Computed values

With MACE-MPA-0 (machine-learned potential), we obtain for IrRh2CoAl4 intermetallic (space group #166) a bulk modulus of 209 GPa.
With GGA-PBEsol, we obtain for the cadmium scandium tin oxide CdSc2SnO6 (space group #146) (lattice fixed to that of MgSc2SnO6) a mean NN distance of 2.026 angstrom and a mean bond length between the Cd site and its 6 nearest neighbours of 2.289 angstrom.
With PBEsol0, we obtain for C3F3BrN2S3 (space group #11) (lattice fixed to that of C3H3BrN2S3) a computed minimum direct band gap of 3.024 eV.
With PET-OMat-S (machine-learned potential), we obtain for Mn5Fe2Ni7 intermetallic (space group #123) a formation energy per atom of 0.0 eV atom⁻¹.
With r2SCAN meta-GGA, we obtain for Ag2BiAsSe4 (space group #74) (at 1 GPa) a mean density of states in a window of roughly ±0.4 eV centred on EF of 0.112 states/eV per atom.
Calculations on Pd3Co3Ni (space group Fmm2) (on the lattice of Fe3Co3Ni) with GGA-PBEsol yield a net spin moment of 0.9 Bohr magnetons per atom.
With GGA-PBEsol, we obtain for Cs2CuAuI6 (space group I4/mmm) a ΘD (elastic) of 105.6 K.
Calculations on Sr2Ir (space group Fm-3m) with PET-OMAD-S (machine-learned potential) yield a formation energy per atom of 0.0 eV atom⁻¹.
With r2SCAN meta-GGA, we obtain for Nb3Mo2Ru intermetallic (space group #65) (biaxially strained by +1.5% in the (001) plane) a distance from Ru to its farthest first-shell neighbor of 2.802 angstrom and a perpendicular strain ε⊥ along the (001) normal of -0.991 %.
With AM05, we obtain for TiCr2AlC2 (space group P63/mmc) a mean density of states in a window of roughly ±0.4 eV centred on EF of 0.700 states/eV per atom, a spin polarisation near the Fermi level of 11.76 % and a maximum local spin moment of 0.647 μB.
Calculations on SrNiAl2 intermetallic (space group #63) with M06-SX yield a computed bandgap energy of 0.0 eV.
With GGA-PBEsol, we obtain for dicesium uranyl tetrabromide (space group #12) a static dielectric constant κ of 7.
With revTPSS, we obtain for LiHf2Cl6 (space group P-31m) (at 2 GPa) a mean density of states in a window of roughly ±0.2 eV centred on EF of 0.755 states/eV per atom.
Calculations on GdCoPb5 intermetallic (space group #123) (lattice fixed to that of GdCoIn5) with r2SCAN meta-GGA yield a mean density of states in a window of roughly ±0.2 eV centred on EF of 0.392 states/eV per atom, a spin polarisation near the Fermi level of 10.92 % and a maximum local spin moment of 6.798 μB.
With r2SCAN meta-GGA, we obtain for dialuminum tritelluride (space group #15) a volume per atom of 28 Å³ per atom.
With PET-OMat-S+D3(BJ) (machine-learned potential), we obtain for the hafnium zirconium sulfide Hf4ZrS10 (space group #12) ([010], [001] shear strain component = +3%) a strain energy of 2.976 meV/atom and a σ_shear of 1.485 GPa.
With SevenNet-l3i5 (machine-learned potential), we obtain for AlB4N5 (space group #82) an elastic tensor component C44 of 233.8 GPa, a Poisson's ratio (Hill) of 0.235, a theoretical Vickers hardness (Hv, empirical model) of 28.57 GPa, an aggregate compressional wave velocity VP of 12.62 km s⁻¹, a speed of sound (shear waves, polycrystal) of 7.425 km s⁻¹ and a ΘD (elastic) of 1294 K.
With HSE06 hybrid DFT, we obtain for Pb2TiSnO6 (space group P4/mmm) a computed minimum direct band gap of 3.066 eV.
Calculations on the lanthanum zinc oxide LaZn3O4 (space group #223) with HSE06 hybrid DFT yield a mean density of states in a window of roughly ±0.4 eV centred on EF of 0.151 states/eV per atom, a shear modulus (VRH average) of 46.18 GPa, a Young's modulus (Voigt–Reuss–Hill average) of 124.8 GPa, an elastic tensor component C11 of 266.0 GPa, an elastic tensor component C12 of 76.05 GPa and an elastic tensor component C44 of 27.20 GPa.
Calculations on Al3Ga4N4As3 (space group #44) with GGA-PBEsol yield a volume per atom of 15 Å³ per atom.
Calculations on Mn5CoPd3Pt (space group P4mm) with r2SCAN meta-GGA yield a net spin moment of 2.3 Bohr magnetons per atom.
With GGA-PBEsol, we obtain for Ge3ZnS4 (space group #166) (remark: without LO-TO splitting) a highest phonon wavenumber at q = 0 (without LO–TO splitting) of 267 cm-1.
Calculations on the barium lead aluminum sulfide BaPbAl4S8 (space group #89) (biaxially strained by +1.5% in the (100) plane) with MACE-MPA-0 (machine-learned potential) yield a strain energy of 2.803 meV/atom and a mean biaxial stress (tension positive) of 1.177 GPa.
With GGA-PBEsol, we obtain for Ce3GeN (space group #221) a crystallographic density Dx of 7.938 g/cc, a mean NN distance of 2.563 angstrom, a cell parameter a of 4.734 angstrom and a mean bond length between the Ce site and its 2 nearest neighbours of 2.367 angstrom.
With GGA-PBEsol, we obtain for ZrTi2Mo intermetallic (space group #123) a computed bandgap energy of 0.0 eV.
With BEEF-vdW, we obtain for the yttrium nickel silicide YNi3Si2 (space group #191) a volume per atom of 14 Å³ per atom.
Calculations on EuMnAlIn2 intermetallic (space group #123) with rMS-RPBEl (remark: doubtful) yield a volume per atom of 24 Å³ per atom.
Calculations on BiSF (space group P63mc) with DFT-LDA yield a volume per atom of 21 Å³ per atom.
With DFT-LDA, we obtain for CoAu2CuBi2 intermetallic (space group #12) a mean density of states in a window of roughly ±0.4 eV centred on EF of 0.710 states/eV per atom and a maximum local spin moment of 0.994 μB.
With r2SCAN meta-GGA, we obtain for Sc2AsSb (space group P4/mmm) a volume per atom of 23 Å³ per atom.
Calculations on 1T-SiTe2 (space group P-3m1) (+1.5% uniaxial strain along [11-20]) with BEEF-vdW yield a volume per atom of 29 Å³ per atom.
Calculations on C4H8N2S2 (space group C2/c) (at 6 GPa) with HSE06+D3 yield a cell parameter a of 11.23 angstrom, a b-axis length of 4.499 angstrom, a c of 9.775 angstrom, a crystallographic density Dx of 2.021 g/cc, a mean NN distance of 1.216 angstrom and a shortest S–neighbor distance in the first coordination shell of 1.788 angstrom.